With harmonic transition-state theory on rev-vdW-DF2, we obtain for CHCC* → CH* + C2* on Ru(101̄5) (remark: this method missed its lab check on barriers) a log10 of the rate constant of the forward reaction in s⁻¹ at 200 °C of 2.0, a log10 of the rate constant of the forward reaction in s⁻¹ at 300 °C of 3.9, a log10 of the rate constant of the forward reaction in s⁻¹ at 400 °C of 5.2 and a log10 of the reverse rate constant in s⁻¹ at 300 °C, per site at unit coverages of -1.8.

Calculations on the Mo(111) surface reaction C2(ad) → 2 C(ad) with harmonic transition-state theory on RPBE//rev-vdW-DF2 yield a log10 of the rate constant of the forward reaction in s⁻¹ at 200 °C of -7.4, a log10 of the rate constant of the forward reaction in s⁻¹ at 300 °C of -3.8, a log10 of the rate constant of the forward reaction in s⁻¹ at 400 °C of -1.3 and a log10 of the reverse rate constant in s⁻¹ at 300 °C, per site at unit coverages of 2.6.

Calculations on CH₃C(C)CH* → CH₃C(C)C* + H* on Rh(111) with harmonic transition-state theory on rev-vdW-DF2 (remark: this method missed its lab check on barriers) yield a log10 of the rate constant of the forward reaction in s⁻¹ at 200 °C of 6.6, a log10 of the rate constant of the forward reaction in s⁻¹ at 300 °C of 7.7, a log10 of the rate constant of the forward reaction in s⁻¹ at 400 °C of 8.5 and a log10 of the reverse rate constant in s⁻¹ at 300 °C, per site at unit coverages of 8.6.